Relaxed structures from a DFT study of Ga on Si's site at the Si core of the Frank partial of vacancy type in SiC (P63mc)

They can include metastable forms and reference structures, such as a clean host or a free molecule. Learned potentials proposed many of the starting structures, and made any amorphous part.

The defect in the dipole's cell (C360GaSi359, charge +1), relaxed in r2SCAN:
720
Lattice="15.9459 -19.0004 0.0069 16.0182 19.0004 0.1043 0 0 12.3107" pbc="T T T"
C 15.933 -9.075 0.031
Si 19.471 -8.44 0.048
C 14.195 -6.488 0.049
C 21.25 -9.001 0.051
C 19.478 -6.551 0.069
Si 15.981 -5.932 0.066
Si 21.233 -5.876 0.071
C 16.032 -4.06 0.1
C 21.249 -4.007 0.088
C 10.711 -3.706 0.066
Si 17.795 -3.442 0.104
Si 12.55 -3.336 0.1
C 17.878 -1.565 0.141
Si 21.35 -0.948 0.126
C 8.99 2.861 0.119
C 19.484 3.428 0.138
Si 21.23 4.024 0.1
Si 16.029 4.059 0.146
C 10.688 5.6 0.115
Si 7.115 5.741 0.066
C 16.01 5.93 0.12
C 21.27 5.867 0.1
Si 12.456 6.371 0.117
Si 17.766 6.577 0.11
C 7.124 7.649 0.065
C 12.467 8.249 0.096
C 17.767 8.466 0.09
Si 10.657 8.674 0.087
Si 15.988 9.08 0.09
C 10.661 10.556 0.067
C 12.696 -1.511 0.181
Si 10.983 -0.872 0.232
Si 16.134 -0.938 0.153
C 16.132 0.93 0.184
C 21.238 0.901 0.218
Si 14.39 1.549 0.202
Si 19.484 1.563 0.17
C 14.296 3.408 0.159
Si 10.734 3.742 0.152
C 11.048 0.916 0.291
Si 9.226 1.021 0.397
Si 6.355 0.232 1.224
C 4.491 -0.356 1.348
C 25.143 0.443 1.297
C 7.999 -3.315 1.407
C 2.626 -2.9 1.448
Si 4.456 -2.304 1.42
Si 0.786 0.323 1.432
C 16.777 -16.754 1.475
C 18.613 -14.202 1.522
C 13.223 -14.041 1.507
Si 15.026 -13.49 1.517
Si 20.403 -13.522 1.549
C 15.036 -11.572 1.544
C 9.723 -11.1 1.521
Si 13.282 -10.822 1.538
C 7.943 -8.382 1.503
Si 11.513 -8.145 1.54
C 6.164 -5.67 1.478
Si 7.97 -5.22 1.463
Si 24.212 -1.136 1.533
C 30.885 -0.308 1.548
Si 27.157 0.539 1.493
C 6.348 2.284 1.48
Si 2.662 2.877 1.472
C 20.398 -11.592 1.574
Si 18.605 -11 1.562
C 18.596 -9.099 1.581
C 13.263 -8.93 1.556
C 23.922 -8.754 1.601
Si 16.828 -8.459 1.577
Si 22.116 -8.314 1.595
C 16.844 -6.569 1.602
C 22.115 -6.444 1.608
C 11.519 -6.264 1.557
Si 18.609 -5.942 1.611
Si 13.339 -5.832 1.59
Si 23.863 -5.724 1.601
C 18.648 -4.065 1.637
C 13.4 -3.983 1.635
C 23.84 -3.902 1.598
Si 15.183 -3.42 1.645
Si 20.399 -3.415 1.637
Si 9.818 -3.01 1.608
Si 25.495 -2.995 1.595
C 29.105 -2.937 1.575
C 27.339 2.52 1.579
Si 29.178 3.024 1.587
Si 8.038 3.304 1.632
Si 23.881 3.787 1.585
C 8.028 5.214 1.618
C 23.917 5.637 1.593
Si 25.743 6.004 1.605
Si 9.775 6.091 1.646
Si 20.411 6.52 1.641
C 9.795 7.975 1.628
Si 7.979 8.367 1.606
C 15.123 8.421 1.634
C 20.416 8.397 1.622
Si 23.991 8.732 1.612
Si 13.327 8.938 1.631
Si 18.652 9.083 1.625
C 13.318 10.837 1.61
C 18.64 10.979 1.608
Si 11.509 11.29 1.603
Si 22.201 11.422 1.604
Si 16.855 11.635 1.606
C 11.494 13.205 1.591
C 16.839 13.556 1.587
Si 13.215 14.082 1.586
Si 18.637 14.176 1.579
Si 14.968 16.752 1.562
C 15.282 -1.554 1.69
C 20.499 -1.544 1.673
Si 13.552 -0.917 1.719
Si 18.735 -0.946 1.683
C 18.711 0.93 1.732
Si 16.957 1.564 1.723
Si 21.829 1.619 1.742
C 11.682 3.318 1.703
C 16.9 3.439 1.689
C 22.068 3.377 1.662
Si 13.41 3.988 1.693
Si 18.636 4.067 1.679
C 13.372 5.838 1.661
C 18.641 5.936 1.654
Si 15.123 6.537 1.655
C 9.952 -1.18 1.8
C 13.574 0.925 1.752
Si 11.831 1.504 1.805
C 8.767 -0.07 2.045
C 7.284 -0.558 2.61
Si 7.18 -2.507 2.901
Si 3.565 0.306 2.92
C 14.033 -16.693 3.014
Si 15.87 -16.098 3.019
Si 8.846 -7.844 3.042
C 8.832 -5.946 3.02
Si 5.312 -4.943 3.009
C 5.345 -3 2.97
C 1.715 -0.325 2.959
Ga 24.749 1.246 3.023
C 3.583 2.236 3.002
Si 5.403 2.906 3.028
C 15.908 -14.174 3.051
Si 17.71 -13.558 3.064
Si 12.38 -13.295 3.051
C 17.713 -11.639 3.094
C 12.378 -11.383 3.073
Si 15.94 -10.97 3.088
Si 21.262 -10.891 3.122
Si 10.633 -10.565 3.063
C 15.933 -9.075 3.109
C 21.25 -9.002 3.129
C 10.598 -8.676 3.072
Si 14.177 -8.366 3.101
Si 19.472 -8.439 3.126
Si 24.796 -8.051 3.141
C 14.196 -6.488 3.127
C 19.481 -6.549 3.147
C 24.798 -6.179 3.139
Si 15.982 -5.932 3.144
Si 10.661 -5.569 3.095
Si 26.521 -5.282 3.137
C 10.711 -3.706 3.144
C 26.492 -3.352 3.13
Si 23.001 -3.331 3.143
Si 28.153 -2.344 3.11
C 23.181 -1.425 3.127
C 28.038 -0.273 3.059
Si 29.957 0.356 3.083
C 24.656 3.151 3.135
Si 26.54 3.343 3.137
C 5.38 4.868 3.08
C 26.592 5.255 3.146
Si 7.115 5.741 3.144
Si 23.077 6.339 3.149
C 7.124 7.649 3.143
C 23.075 8.21 3.149
C 10.662 10.556 3.144
C 21.303 10.852 3.145
C 15.973 10.981 3.148
Si 14.172 11.549 3.145
Si 19.536 11.591 3.143
C 14.145 13.491 3.127
C 19.527 13.51 3.122
Si 15.927 14.187 3.122
C 15.9 16.117 3.102
Si 17.726 16.751 3.089
Si 21.236 -5.873 3.15
C 16.033 -4.06 3.178
C 21.257 -4.001 3.168
Si 17.796 -3.442 3.182
Si 12.55 -3.337 3.178
C 17.88 -1.565 3.217
Si 16.136 -0.939 3.23
Si 21.394 -0.943 3.209
C 8.99 2.861 3.197
C 14.298 3.408 3.236
C 19.5 3.428 3.225
Si 10.734 3.742 3.23
Si 21.247 4.015 3.245
Si 16.032 4.059 3.225
C 10.688 5.6 3.193
C 16.011 5.93 3.197
C 21.277 5.86 3.182
Si 12.456 6.371 3.195
Si 17.767 6.577 3.191
C 12.467 8.249 3.174
C 17.767 8.466 3.168
Si 10.658 8.675 3.165
Si 21.32 8.965 3.157
Si 15.989 9.08 3.168
C 12.695 -1.512 3.259
Si 10.983 -0.872 3.31
C 16.136 0.928 3.261
C 21.401 0.913 3.329
Si 14.394 1.549 3.28
Si 19.544 1.569 3.277
C 11.047 0.916 3.369
Si 9.225 1.021 3.475
Si 6.354 0.232 4.301
C 4.491 -0.356 4.425
Si 7.969 -5.219 4.541
C 7.998 -3.315 4.484
C 2.626 -2.9 4.526
Si 4.456 -2.304 4.498
Si 0.788 0.324 4.508
Si 2.662 2.877 4.55
C 16.779 -16.753 4.552
C 18.614 -14.202 4.599
C 13.23 -14.036 4.584
Si 15.03 -13.487 4.595
Si 20.404 -13.521 4.626
C 15.038 -11.569 4.622
C 9.728 -11.091 4.601
Si 18.605 -10.999 4.64
Si 13.284 -10.821 4.616
C 13.264 -8.929 4.633
C 7.943 -8.381 4.581
Si 11.513 -8.145 4.617
C 11.519 -6.263 4.634
C 6.164 -5.67 4.556
C 30.889 -0.307 4.625
C 25.375 0.36 4.628
Si 27.242 0.501 4.632
C 6.348 2.284 4.558
Si 14.971 16.753 4.639
C 20.398 -11.592 4.652
C 18.596 -9.098 4.658
C 23.922 -8.754 4.68
Si 16.828 -8.459 4.654
Si 22.116 -8.314 4.673
C 16.845 -6.568 4.679
C 22.115 -6.445 4.687
Si 18.611 -5.94 4.689
Si 13.339 -5.832 4.668
Si 23.864 -5.727 4.681
C 18.651 -4.063 4.714
C 13.4 -3.983 4.712
C 23.843 -3.909 4.681
Si 15.184 -3.42 4.722
Si 20.402 -3.408 4.713
Si 9.817 -3.01 4.686
Si 25.502 -3.009 4.676
C 29.108 -2.937 4.652
C 20.508 -1.538 4.743
Si 24.261 -1.135 4.657
C 27.367 2.52 4.659
Si 29.189 3.029 4.665
Si 8.038 3.304 4.709
Si 23.877 3.826 4.689
C 8.027 5.214 4.696
C 23.927 5.666 4.687
C 13.372 5.838 4.738
C 18.642 5.935 4.731
Si 25.75 6.015 4.693
Si 9.775 6.092 4.723
Si 15.123 6.537 4.733
Si 20.412 6.519 4.724
C 9.795 7.975 4.706
Si 7.98 8.367 4.684
C 15.122 8.421 4.711
C 20.417 8.397 4.7
Si 23.992 8.732 4.691
Si 13.327 8.938 4.708
Si 18.653 9.083 4.703
C 13.318 10.837 4.687
C 18.64 10.979 4.685
Si 11.509 11.291 4.682
Si 22.201 11.423 4.682
Si 16.855 11.635 4.683
C 11.495 13.207 4.67
C 16.839 13.556 4.664
Si 13.216 14.082 4.663
Si 18.637 14.176 4.657
C 15.282 -1.555 4.766
Si 13.553 -0.918 4.795
Si 18.745 -0.947 4.757
C 13.575 0.924 4.827
C 18.735 0.924 4.803
Si 16.973 1.564 4.791
C 11.682 3.318 4.78
C 16.902 3.438 4.765
C 22.094 3.368 4.772
Si 13.41 3.988 4.77
Si 18.64 4.063 4.767
C 9.952 -1.18 4.878
Si 11.832 1.504 4.881
Si 22.227 1.529 4.965
C 8.767 -0.07 5.122
C 7.284 -0.558 5.688
C 5.345 -3 6.047
Si 7.18 -2.507 5.978
C 1.716 -0.324 6.038
Si 3.565 0.306 5.998
Si 24.525 1.266 5.984
C 14.042 -16.691 6.094
Si 15.874 -16.096 6.098
C 15.911 -14.172 6.129
Si 17.711 -13.557 6.142
Si 12.382 -13.293 6.128
Si 10.637 -10.562 6.142
Si 8.846 -7.843 6.12
C 8.832 -5.945 6.098
Si 5.311 -4.943 6.087
C 3.584 2.237 6.08
Si 5.403 2.906 6.105
C 17.714 -11.638 6.172
C 12.381 -11.381 6.151
Si 15.941 -10.97 6.166
Si 21.262 -10.89 6.2
C 15.934 -9.074 6.186
C 21.25 -9.001 6.207
C 10.599 -8.673 6.151
Si 14.177 -8.366 6.179
Si 19.471 -8.439 6.203
Si 24.797 -8.05 6.22
C 14.196 -6.488 6.204
C 19.48 -6.549 6.225
C 24.8 -6.178 6.219
Si 15.982 -5.932 6.221
Si 21.235 -5.872 6.228
Si 10.661 -5.569 6.173
Si 26.523 -5.279 6.218
C 21.254 -4.002 6.246
C 10.711 -3.706 6.221
Si 22.995 -3.328 6.219
C 26.499 -3.346 6.214
Si 28.169 -2.342 6.193
C 23.166 -1.429 6.2
C 28.106 -0.276 6.163
Si 29.979 0.353 6.175
C 24.702 3.096 6.197
Si 26.551 3.331 6.207
C 5.38 4.869 6.158
C 26.6 5.253 6.222
Si 7.115 5.741 6.222
Si 23.071 6.347 6.229
C 7.124 7.649 6.22
C 23.073 8.216 6.23
C 17.767 8.466 6.245
Si 10.658 8.675 6.242
Si 21.319 8.967 6.236
Si 15.989 9.08 6.245
C 10.662 10.556 6.223
C 21.302 10.854 6.223
C 15.973 10.982 6.226
Si 14.172 11.55 6.222
Si 19.536 11.592 6.22
C 14.146 13.491 6.205
C 19.527 13.511 6.2
Si 15.927 14.188 6.2
C 15.901 16.117 6.18
Si 17.726 16.752 6.167
C 16.034 -4.06 6.255
Si 17.797 -3.441 6.258
Si 12.55 -3.337 6.255
C 17.882 -1.564 6.29
C 12.695 -1.512 6.335
Si 16.139 -0.938 6.304
Si 21.373 -0.918 6.296
C 16.142 0.929 6.33
C 8.99 2.861 6.274
C 14.297 3.408 6.312
C 19.494 3.424 6.304
Si 10.734 3.742 6.307
Si 21.246 4.001 6.304
Si 16.031 4.057 6.302
C 10.688 5.6 6.27
C 16.01 5.929 6.274
C 21.274 5.859 6.263
Si 12.456 6.371 6.272
Si 17.767 6.576 6.267
C 12.467 8.249 6.251
Si 10.983 -0.872 6.387
C 11.047 0.916 6.445
C 21.291 0.916 6.429
Si 14.397 1.549 6.352
Si 19.556 1.556 6.364
Si 9.225 1.021 6.552
Si 6.354 0.232 7.38
C 4.491 -0.356 7.504
C 16.781 -16.753 7.631
C 6.164 -5.669 7.634
Si 7.97 -5.219 7.619
C 7.999 -3.314 7.562
C 2.626 -2.899 7.604
Si 4.456 -2.303 7.576
Si 0.793 0.324 7.591
C 25.269 0.457 7.562
C 6.348 2.284 7.635
Si 2.663 2.877 7.628
C 18.615 -14.201 7.677
C 13.231 -14.036 7.662
Si 15.03 -13.487 7.672
Si 20.404 -13.521 7.704
C 15.039 -11.569 7.7
C 20.398 -11.591 7.73
C 9.728 -11.093 7.677
Si 18.605 -10.999 7.718
Si 13.285 -10.82 7.694
C 18.596 -9.098 7.736
C 13.264 -8.929 7.711
Si 16.828 -8.459 7.732
C 7.944 -8.379 7.659
Si 11.513 -8.144 7.696
C 11.519 -6.263 7.712
Si 13.339 -5.832 7.746
C 29.113 -2.939 7.734
Si 24.236 -1.11 7.713
C 30.904 -0.307 7.711
Si 27.201 0.528 7.666
C 27.367 2.522 7.734
Si 29.19 3.028 7.741
Si 23.879 3.808 7.747
C 11.496 13.207 7.75
C 16.839 13.557 7.742
Si 13.218 14.082 7.743
Si 18.637 14.177 7.735
Si 14.975 16.753 7.72
C 23.923 -8.754 7.757
Si 22.116 -8.312 7.751
C 16.843 -6.569 7.757
C 22.117 -6.442 7.763
Si 18.609 -5.941 7.766
Si 23.866 -5.72 7.758
C 18.648 -4.065 7.791
C 13.4 -3.983 7.79
C 23.847 -3.898 7.757
Si 15.183 -3.42 7.798
Si 20.397 -3.41 7.791
Si 9.818 -3.01 7.764
Si 25.501 -2.986 7.753
C 15.282 -1.554 7.841
C 20.495 -1.545 7.824
Si 18.736 -0.94 7.835
Si 8.038 3.304 7.787
C 16.896 3.439 7.843
C 22.092 3.363 7.84
Si 13.409 3.988 7.846
Si 18.636 4.062 7.837
C 8.028 5.214 7.774
C 23.93 5.653 7.753
C 13.371 5.838 7.815
C 18.638 5.935 7.808
Si 25.753 6.011 7.764
Si 9.775 6.091 7.801
Si 15.122 6.536 7.809
Si 20.41 6.52 7.796
C 9.795 7.975 7.784
Si 7.98 8.367 7.761
C 15.122 8.421 7.788
C 20.414 8.398 7.777
Si 23.993 8.735 7.768
Si 13.327 8.938 7.786
Si 18.652 9.084 7.78
C 13.318 10.837 7.765
C 18.639 10.98 7.763
Si 11.509 11.291 7.76
Si 22.201 11.423 7.759
Si 16.855 11.635 7.761
Si 13.553 -0.917 7.871
C 13.575 0.925 7.901
C 18.701 0.927 7.882
Si 16.962 1.563 7.872
C 11.681 3.318 7.857
C 9.953 -1.18 7.955
Si 11.832 1.504 7.957
Si 22.174 1.517 8.017
C 8.768 -0.07 8.2
C 7.284 -0.558 8.765
Si 24.482 1.277 9.019
C 5.345 -3 9.125
Si 7.18 -2.507 9.056
C 1.718 -0.324 9.119
Si 3.566 0.306 9.078
C 14.038 -16.692 9.171
Si 15.872 -16.097 9.176
C 15.91 -14.173 9.207
Si 17.71 -13.557 9.22
Si 12.38 -13.295 9.204
C 17.714 -11.638 9.25
C 12.38 -11.382 9.228
Si 15.94 -10.97 9.244
Si 10.636 -10.564 9.219
C 10.599 -8.674 9.228
Si 8.846 -7.842 9.198
C 8.832 -5.945 9.176
Si 5.312 -4.943 9.165
C 28.064 -0.272 9.219
Si 29.964 0.355 9.243
C 3.584 2.237 9.158
Si 5.403 2.906 9.184
C 5.38 4.869 9.236
Si 17.727 16.751 9.246
Si 21.262 -10.89 9.277
C 15.933 -9.075 9.264
C 21.25 -9.001 9.284
Si 14.177 -8.366 9.257
Si 19.471 -8.439 9.281
Si 24.797 -8.05 9.297
C 14.195 -6.488 9.282
C 19.479 -6.55 9.302
C 24.8 -6.178 9.295
Si 15.98 -5.932 9.299
Si 21.235 -5.873 9.305
Si 10.661 -5.569 9.251
Si 26.521 -5.277 9.294
C 16.031 -4.06 9.332
C 21.253 -4.004 9.322
C 10.711 -3.706 9.299
Si 17.793 -3.442 9.335
Si 12.551 -3.336 9.333
Si 22.992 -3.326 9.292
C 26.494 -3.344 9.29
Si 28.16 -2.34 9.267
C 23.154 -1.425 9.271
C 24.694 3.098 9.266
Si 26.543 3.329 9.279
C 26.598 5.25 9.298
C 10.688 5.6 9.348
Si 7.115 5.741 9.3
C 21.272 5.86 9.335
Si 23.071 6.341 9.298
Si 12.456 6.371 9.35
Si 17.764 6.578 9.342
C 7.124 7.649 9.298
C 12.467 8.249 9.329
C 23.074 8.212 9.304
C 17.766 8.467 9.322
Si 10.658 8.675 9.32
Si 21.319 8.967 9.311
Si 15.988 9.08 9.323
C 10.662 10.556 9.3
C 21.302 10.853 9.3
C 15.972 10.982 9.304
Si 14.172 11.549 9.301
Si 19.536 11.592 9.298
C 14.146 13.491 9.284
C 19.527 13.51 9.278
Si 15.927 14.188 9.279
C 15.902 16.117 9.261
C 17.874 -1.567 9.367
C 12.697 -1.511 9.413
Si 16.133 -0.938 9.382
Si 21.36 -0.92 9.369
C 16.126 0.928 9.409
Si 14.389 1.549 9.431
Si 19.534 1.555 9.427
C 8.99 2.861 9.352
C 14.293 3.408 9.39
C 19.489 3.425 9.377
Si 10.734 3.741 9.385
Si 21.241 4.003 9.364
Si 16.027 4.059 9.377
C 16.008 5.93 9.352
Si 10.984 -0.872 9.464
C 11.049 0.916 9.522
C 21.266 0.913 9.505
Si 9.227 1.022 9.63
Si 6.355 0.232 10.457
C 7.999 -3.314 10.64
C 4.492 -0.356 10.582
C 25.257 0.454 10.589
C 16.777 -16.754 10.709
C 13.227 -14.038 10.739
Si 15.028 -13.488 10.75
C 7.943 -8.381 10.736
C 6.164 -5.67 10.711
Si 7.97 -5.219 10.697
C 2.627 -2.9 10.682
Si 4.456 -2.304 10.654
Si 0.787 0.324 10.667
Si 27.181 0.528 10.726
C 6.348 2.284 10.713
Si 2.662 2.877 10.706
C 18.614 -14.202 10.755
Si 20.404 -13.521 10.782
C 15.038 -11.571 10.777
C 20.398 -11.592 10.807
C 9.727 -11.094 10.754
Si 18.605 -11 10.795
Si 13.283 -10.822 10.772
C 18.596 -9.099 10.813
C 13.263 -8.93 10.789
C 23.922 -8.754 10.834
Si 16.828 -8.46 10.81
Si 22.116 -8.313 10.828
Si 11.513 -8.145 10.774
C 16.842 -6.569 10.835
C 22.116 -6.443 10.841
C 11.519 -6.264 10.79
Si 18.608 -5.942 10.843
Si 13.339 -5.832 10.824
Si 23.865 -5.722 10.833
C 23.844 -3.9 10.831
Si 9.818 -3.01 10.841
Si 25.497 -2.987 10.829
C 29.107 -2.936 10.81
Si 24.227 -1.114 10.778
C 30.885 -0.307 10.786
C 27.358 2.52 10.809
Si 29.183 3.027 10.817
Si 23.873 3.816 10.813
C 23.927 5.656 10.827
Si 25.751 6.01 10.838
Si 7.98 8.367 10.839
Si 23.992 8.732 10.844
C 13.318 10.837 10.843
C 18.639 10.98 10.84
Si 11.509 11.291 10.837
Si 22.201 11.422 10.837
Si 16.855 11.635 10.839
C 11.495 13.207 10.826
C 16.84 13.556 10.82
Si 13.215 14.083 10.82
Si 18.637 14.176 10.813
Si 14.969 16.753 10.797
C 18.644 -4.067 10.869
C 13.4 -3.983 10.868
Si 15.183 -3.42 10.877
Si 20.393 -3.416 10.865
C 15.282 -1.554 10.922
C 20.484 -1.551 10.898
Si 18.725 -0.947 10.909
C 18.681 0.922 10.949
Si 16.944 1.564 10.946
Si 8.038 3.304 10.865
C 11.681 3.318 10.936
C 16.891 3.439 10.919
C 22.084 3.372 10.905
Si 13.409 3.988 10.925
Si 18.629 4.066 10.904
C 8.028 5.213 10.851
C 13.372 5.838 10.893
C 18.637 5.937 10.884
Si 9.775 6.091 10.879
Si 15.122 6.537 10.888
Si 20.407 6.523 10.867
C 9.795 7.975 10.861
C 15.122 8.422 10.866
C 20.414 8.4 10.854
Si 13.327 8.938 10.864
Si 18.651 9.084 10.857
C 9.954 -1.179 11.033
Si 13.553 -0.917 10.951
C 13.574 0.925 10.983
Si 11.831 1.504 11.037
Si 22.17 1.528 11.05
C 8.768 -0.07 11.278
C 7.285 -0.558 11.843
Si 24.466 1.281 12.038
Si 7.181 -2.507 12.134
C 14.03 -16.693 12.249
Si 5.312 -4.943 12.243
C 5.345 -3 12.203
C 1.715 -0.325 12.194
Si 3.565 0.306 12.154
C 3.583 2.236 12.236
Si 15.869 -16.098 12.254
C 15.907 -14.174 12.284
Si 17.709 -13.558 12.298
Si 12.376 -13.297 12.282
C 17.713 -11.639 12.327
C 12.378 -11.385 12.306
Si 15.939 -10.971 12.322
Si 10.634 -10.566 12.296
C 10.598 -8.676 12.306
Si 14.177 -8.367 12.335
Si 8.846 -7.844 12.275
C 8.832 -5.946 12.253
Si 10.661 -5.569 12.329
Si 28.151 -2.344 12.344
C 23.139 -1.438 12.339
C 28.032 -0.272 12.294
Si 29.954 0.357 12.322
Si 5.403 2.906 12.261
C 24.681 3.092 12.331
C 5.38 4.868 12.313
C 15.9 16.117 12.337
Si 17.726 16.751 12.323
Si 21.262 -10.89 12.355
Si 24.796 -8.05 12.375
C 24.798 -6.178 12.373
Si 26.519 -5.28 12.37
Si 22.987 -3.335 12.366
C 26.49 -3.348 12.365
Si 26.533 3.327 12.35
C 26.592 5.246 12.375
Si 23.072 6.34 12.375
C 23.074 8.211 12.382
Si 21.319 8.965 12.389
C 21.302 10.852 12.378
C 15.973 10.981 12.381
Si 14.172 11.549 12.378
Si 19.536 11.592 12.376
C 14.145 13.491 12.361
C 19.527 13.51 12.355
Si 15.927 14.187 12.356
